Computed values

* Ta3S5Te (Cm): PBE+D3(BJ) mean spacing of the layers 6.225 Å